First-principles data

Ge4 Sc3 (Cmcm) / r²SCAN (remark: metallic, and in good metals electrons carry most of the heat) / B/G: 1.56 / compressional wave velocity: 5.62 km s⁻¹ / transverse sound velocity: 3.31 km s⁻¹ / mean acoustic wave velocity: 3.66 km s⁻¹ / Debye temperature θD: 409 K / glass limit of κ_lat: 0.96 W/m·K
strontium hexafluoroarsenate (Sr(AsF₆)₂) (I4̄2d) / r²SCAN / B/G: 3.87 / compressional wave velocity: 1.76 km s⁻¹ / transverse sound velocity: 0.77 km s⁻¹ / mean acoustic wave velocity: 0.87 km s⁻¹ / Debye temperature θD: 100 K / glass limit of κ_lat: 0.27 W/m·K
La1 Ni3 Pd2 (P6/mmm) / r²SCAN (remark: metallic, and in good metals electrons carry most of the heat) / B/G: 2.59 / compressional wave velocity: 4.76 km s⁻¹ / transverse sound velocity: 2.40 km s⁻¹ / mean acoustic wave velocity: 2.70 km s⁻¹ / Debye temperature θD: 319 K / glass limit of κ_lat: 0.84 W/m·K
Cr1 Mn1 Rh1 Zn1 (F4̄3m) / r²SCAN (remark: metallic, and in good metals electrons carry most of the heat) / B/G: 2.26 / compressional wave velocity: 5.17 km s⁻¹ / transverse sound velocity: 2.73 km s⁻¹ / mean acoustic wave velocity: 3.05 km s⁻¹ / Debye temperature θD: 378 K / glass limit of κ_lat: 1.0 W/m·K
Cu4 Ga1 P10 (R3m) / r²SCAN (remark: metallic, and in good metals electrons carry most of the heat) / B/G: 1.97 / compressional wave velocity: 5.93 km s⁻¹ / transverse sound velocity: 3.26 km s⁻¹ / mean acoustic wave velocity: 3.63 km s⁻¹ / Debye temperature θD: 422 K / glass limit of κ_lat: 1.1 W/m·K
O12 P3 Ti2 Zn1 (R3̄c) / r²SCAN+U / B/G: 2.50 / compressional wave velocity: 8.10 km s⁻¹ / transverse sound velocity: 4.14 km s⁻¹ / mean acoustic wave velocity: 4.64 km s⁻¹ / Debye temperature θD: 600 K / glass limit of κ_lat: 1.7 W/m·K
Ba1 Co4 In1 O7 (P1) / r²SCAN+U / B/G: 3.33 / compressional wave velocity: 5.62 km s⁻¹ / transverse sound velocity: 2.60 km s⁻¹ / mean acoustic wave velocity: 2.93 km s⁻¹ / Debye temperature θD: 369 K / glass limit of κ_lat: 1.1 W/m·K
Ge1 Sb2 Sr5 (Pnma) / r²SCAN+rVV10 / B/G: 1.43 / compressional wave velocity: 3.64 km s⁻¹ / transverse sound velocity: 2.19 km s⁻¹ / mean acoustic wave velocity: 2.42 km s⁻¹ / Debye temperature θD: 220 K / glass limit of κ_lat: 0.41 W/m·K
Pd2 Si1 Tb1 (Pnma) / r²SCAN (remark: metallic, and in good metals electrons carry most of the heat) / B/G: 2.68 / compressional wave velocity: 4.65 km s⁻¹ / transverse sound velocity: 2.32 km s⁻¹ / mean acoustic wave velocity: 2.60 km s⁻¹ / Debye temperature θD: 298 K / glass limit of κ_lat: 0.77 W/m·K
P1 V1 Zr1 (P4/nmm) / r²SCAN (remark: metallic, and in good metals electrons carry most of the heat) / B/G: 2.39 / compressional wave velocity: 6.76 km s⁻¹ / transverse sound velocity: 3.50 km s⁻¹ / mean acoustic wave velocity: 3.92 km s⁻¹ / Debye temperature θD: 469 K / glass limit of κ_lat: 1.2 W/m·K
Ca2 O6 Pt1 Zn1 (P2₁/c) / r²SCAN / B/G: 2.83 / compressional wave velocity: 5.92 km s⁻¹ / transverse sound velocity: 2.90 km s⁻¹ / mean acoustic wave velocity: 3.25 km s⁻¹ / Debye temperature θD: 428 K / glass limit of κ_lat: 1.3 W/m·K
O6 Pd2 Sb1 (P4₂/mnm) / r²SCAN (remark: metallic, and in good metals electrons carry most of the heat) / B/G: 2.74 / compressional wave velocity: 6.68 km s⁻¹ / transverse sound velocity: 3.31 km s⁻¹ / mean acoustic wave velocity: 3.72 km s⁻¹ / Debye temperature θD: 494 K / glass limit of κ_lat: 1.5 W/m·K
Nb1 Se4 Ta2 (C2/m) / r²SCAN (remark: metallic, and in good metals electrons carry most of the heat) / B/G: 1.64 / compressional wave velocity: 4.35 km s⁻¹ / transverse sound velocity: 2.53 km s⁻¹ / mean acoustic wave velocity: 2.80 km s⁻¹ / Debye temperature θD: 306 K / glass limit of κ_lat: 0.70 W/m·K
C1 Cr1 Fe1 Sc2 Si2 (Cm) / r²SCAN (remark: metallic, and in good metals electrons carry most of the heat) / B/G: 1.75 / compressional wave velocity: 7.42 km s⁻¹ / transverse sound velocity: 4.22 km s⁻¹ / mean acoustic wave velocity: 4.69 km s⁻¹ / Debye temperature θD: 578 K / glass limit of κ_lat: 1.5 W/m·K
Co1 Pt3 V2 (Cmmm) / r²SCAN (remark: metallic, and in good metals electrons carry most of the heat) / B/G: 1.85 / compressional wave velocity: 5.01 km s⁻¹ / transverse sound velocity: 2.80 km s⁻¹ / mean acoustic wave velocity: 3.12 km s⁻¹ / Debye temperature θD: 386 K / glass limit of κ_lat: 1.0 W/m·K
C1 Mn4 N1 Zn2 (P3̄m1) / r²SCAN (remark: metallic, and in good metals electrons carry most of the heat) / B/G: 1.27 / compressional wave velocity: 5.90 km s⁻¹ / transverse sound velocity: 3.66 km s⁻¹ / mean acoustic wave velocity: 4.03 km s⁻¹ / Debye temperature θD: 531 K / glass limit of κ_lat: 1.4 W/m·K
C2 Ge1 Ti4 (Cmcm) / r²SCAN (remark: metallic, and in good metals electrons carry most of the heat) / B/G: 1.58 / compressional wave velocity: 8.05 km s⁻¹ / transverse sound velocity: 4.72 km s⁻¹ / mean acoustic wave velocity: 5.23 km s⁻¹ / Debye temperature θD: 664 K / glass limit of κ_lat: 1.8 W/m·K
Ca2 Ga1 Pd3 Si4 (P4̄m2) / r²SCAN (remark: metallic, and in good metals electrons carry most of the heat) / B/G: 2.92 / compressional wave velocity: 5.33 km s⁻¹ / transverse sound velocity: 2.59 km s⁻¹ / mean acoustic wave velocity: 2.91 km s⁻¹ / Debye temperature θD: 333 K / glass limit of κ_lat: 0.87 W/m·K
K1 Ni1 P1 S4 (P4₂/mnm) / r²SCAN+rVV10 / B/G: 2.64 / compressional wave velocity: 3.63 km s⁻¹ / transverse sound velocity: 1.82 km s⁻¹ / mean acoustic wave velocity: 2.04 km s⁻¹ / Debye temperature θD: 206 K / glass limit of κ_lat: 0.47 W/m·K
As1 H1 O5 Sr1 Zn1 (P2₁2₁2₁) / r²SCAN / B/G: 1.88 / compressional wave velocity: 5.25 km s⁻¹ / transverse sound velocity: 2.93 km s⁻¹ / mean acoustic wave velocity: 3.26 km s⁻¹ / Debye temperature θD: 425 K / glass limit of κ_lat: 1.2 W/m·K
Cu4 La4 O4 S3 Se1 (P4mm) / r²SCAN / B/G: 2.06 / compressional wave velocity: 4.78 km s⁻¹ / transverse sound velocity: 2.59 km s⁻¹ / mean acoustic wave velocity: 2.89 km s⁻¹ / Debye temperature θD: 334 K / glass limit of κ_lat: 0.83 W/m·K
Sc4CuC2S (P-6m2) / r²SCAN (remark: metallic, and in good metals electrons carry most of the heat) / B/G: 2.08 / compressional wave velocity: 6.83 km s⁻¹ / transverse sound velocity: 3.70 km s⁻¹ / mean acoustic wave velocity: 4.13 km s⁻¹ / Debye temperature θD: 492 K / glass limit of κ_lat: 1.3 W/m·K
C₄H₄AgN₃O₂ (Pca2₁) / r²SCAN+rVV10 / B/G: 3.12 / compressional wave velocity: 3.72 km s⁻¹ / transverse sound velocity: 1.76 km s⁻¹ / mean acoustic wave velocity: 1.98 km s⁻¹ / Debye temperature θD: 273 K / glass limit of κ_lat: 0.86 W/m·K
ordered FeTe₀.₅Se₁.₅ (Pm) / r²SCAN / B/G: 1.64 / compressional wave velocity: 4.05 km s⁻¹ / transverse sound velocity: 2.35 km s⁻¹ / mean acoustic wave velocity: 2.60 km s⁻¹ / Debye temperature θD: 281 K / glass limit of κ_lat: 0.64 W/m·K
Ba2 Bi1 O6 Te1 (Fm3̄m) / r²SCAN (remark: metallic, and in good metals electrons carry most of the heat) / B/G: 2.17 / compressional wave velocity: 5.31 km s⁻¹ / transverse sound velocity: 2.83 km s⁻¹ / mean acoustic wave velocity: 3.17 km s⁻¹ / Debye temperature θD: 372 K / glass limit of κ_lat: 0.95 W/m·K
Bi1 La3 O7 (Cmcm) / r²SCAN / B/G: 1.94 / compressional wave velocity: 5.35 km s⁻¹ / transverse sound velocity: 2.96 km s⁻¹ / mean acoustic wave velocity: 3.30 km s⁻¹ / Debye temperature θD: 392 K / glass limit of κ_lat: 1.0 W/m·K
Ag1 Ca2 Se4 Y1 (P2/m) / r²SCAN+rVV10 / B/G: 1.96 / compressional wave velocity: 4.53 km s⁻¹ / transverse sound velocity: 2.50 km s⁻¹ / mean acoustic wave velocity: 2.78 km s⁻¹ / Debye temperature θD: 284 K / glass limit of κ_lat: 0.62 W/m·K
KEuCr2O8 (C2/m) / r²SCAN / B/G: 1.78 / compressional wave velocity: 3.24 km s⁻¹ / transverse sound velocity: 1.83 km s⁻¹ / mean acoustic wave velocity: 2.04 km s⁻¹ / Debye temperature θD: 234 K / glass limit of κ_lat: 0.57 W/m·K
RhSbTe (P213) / r²SCAN / B/G: 1.56 / compressional wave velocity: 4.91 km s⁻¹ / transverse sound velocity: 2.89 km s⁻¹ / mean acoustic wave velocity: 3.20 km s⁻¹ / Debye temperature θD: 338 K / glass limit of κ_lat: 0.75 W/m·K
Al20 Ca1 Cr2 (Fd3̄m) / r²SCAN (remark: metallic, and in good metals electrons carry most of the heat) / B/G: 1.61 / compressional wave velocity: 7.24 km s⁻¹ / transverse sound velocity: 4.22 km s⁻¹ / mean acoustic wave velocity: 4.68 km s⁻¹ / Debye temperature θD: 551 K / glass limit of κ_lat: 1.4 W/m·K
O7 Os1 Sm3 (Cmcm) / r²SCAN / B/G: 1.82 / compressional wave velocity: 5.52 km s⁻¹ / transverse sound velocity: 3.11 km s⁻¹ / mean acoustic wave velocity: 3.46 km s⁻¹ / Debye temperature θD: 432 K / glass limit of κ_lat: 1.2 W/m·K
Au1 Ni1 Zr1 (I4mm) / r²SCAN (remark: metallic, and in good metals electrons carry most of the heat) / B/G: 2.88 / compressional wave velocity: 4.52 km s⁻¹ / transverse sound velocity: 2.20 km s⁻¹ / mean acoustic wave velocity: 2.48 km s⁻¹ / Debye temperature θD: 289 K / glass limit of κ_lat: 0.76 W/m·K